Compound & Space group & Functional & Remark & net spin moment [μB/atom] \\
\hline
MgNbRh2 & Fm-3m & r2SCAN meta-GGA & - & 0.00 \\
MgAu2In & Fm-3m & r2SCAN meta-GGA & - & 0.00 \\
Cs3Pr2AuTe4 & P-3m1 & DFT (PBE) & 4f moments left out & 0.00 \\
NiMn2VO6 & P-1 & r2SCAN+rVV10 & - & 0.00 \\
rock-salt LiCl & Fm-3m & r2SCAN0 & - & 0.00 \\
lanthanum(III) phosphate (LaPO4) & P6422 & DFT (PBE) & - & 0.00 \\
B2SeS2 & P1 & r2SCAN+rVV10 & - & 0.00 \\
CrRuP & P-62m & DFT (PBE) & - & 0.29 \\
VTcCl6 & P31c & r2SCAN+rVV10 & - & 0.00 \\
Hf2NiZn & Fm-3m & r2SCAN meta-GGA & - & 0.44 \\
LiMnSiO4 & Imma & r2SCAN meta-GGA & - & 0.00 \\
silicon diarsenide (SiAs2) & P-42m & r2SCAN+rVV10 & - & 0.00 \\